Task: estimate the DD-RSH-CAM with spin-orbit coupling result for rhombohedral RbICl<sub>2</sub> (R-3m, no. 166).
Answer: calculated E<sub>g</sub>^dir − E<sub>g</sub> (DD-RSH-CAM) 0.38 eV

Q: What does DD-RSH-CAM with spin-orbit coupling give for orthorhombic KCaICl<sub>2</sub> (Cmcm, no. 63)?
A: The calculated E<sub>g</sub>^dir − E<sub>g</sub> (DD-RSH-CAM) is 0.00 eV.

Q: What does DD-RSH-CAM give for cubic BN?
A: The calculated E<sub>g</sub>^dir − E<sub>g</sub> (DD-RSH-CAM) is 5.06 eV.

Task: estimate the DD-RSH-CAM with spin-orbit coupling result for orthorhombic ZnIBr (P222<sub>1</sub>, no. 17).
Answer: calculated E<sub>g</sub>^dir − E<sub>g</sub> (DD-RSH-CAM) 0.00 eV

Task: estimate the DD-RSH-CAM with spin-orbit coupling result for MgHgSe2 (P-4m2).
Answer: calculated E<sub>g</sub>^dir − E<sub>g</sub> (DD-RSH-CAM) 0.00 eV

Q: What does DD-RSH-CAM with spin-orbit coupling give for Suzuki phase Li<sub>6</sub>MgBr<sub>8</sub>?
A: The calculated E<sub>g</sub>^dir − E<sub>g</sub> (DD-RSH-CAM) is 0.00 eV.

Task: estimate the DD-RSH-CAM with spin-orbit coupling result for CdI2-type HfS<sub>2</sub>.
Answer: calculated E<sub>g</sub>^dir − E<sub>g</sub> (DD-RSH-CAM) 0.93 eV

Task: estimate the DD-RSH-CAM with spin-orbit coupling result for RbCl3 (R-3m).
Answer: calculated E<sub>g</sub>^dir − E<sub>g</sub> (DD-RSH-CAM) 0.20 eV

Q: What does DD-RSH-CAM with spin-orbit coupling give for triclinic Na<sub>2</sub>SbAsSe<sub>4</sub> (P1, no. 1)?
A: The calculated E<sub>g</sub>^dir − E<sub>g</sub> (DD-RSH-CAM) is 0.00 eV.

Q: What does DD-RSH-CAM with spin-orbit coupling give for rhombohedral TlInCl<sub>2</sub> (thallium indium chloride) (R-3m, no. 166)?
A: The calculated E<sub>g</sub>^dir − E<sub>g</sub> (DD-RSH-CAM) is 0.02 eV.

Task: estimate the DD-RSH-CAM with spin-orbit coupling result for trigonal KAcPo<sub>2</sub> (P-3m1, no. 164).
Answer: calculated E<sub>g</sub>^dir − E<sub>g</sub> (DD-RSH-CAM) 0.35 eV

Q: What does DD-RSH-CAM with spin-orbit coupling give for rhombohedral NaI (sodium iodide) (R-3m, no. 166)?
A: The calculated E<sub>g</sub>^dir − E<sub>g</sub> (DD-RSH-CAM) is 0.00 eV.